Computed values

When aqueous-phase [FeF(H2O)5]2+ (octahedral structure, 2S + 1 = 6) is calculated with ωB97M-V/SMD//B3LYP-D4 with no outer waters, the iron–fluorine Wiberg bond order (WBO) is 0.53, the WBI_min(Fe–OH2) is 0.20 and the Fe–H₂O Wiberg bond order (highest value) is 0.24.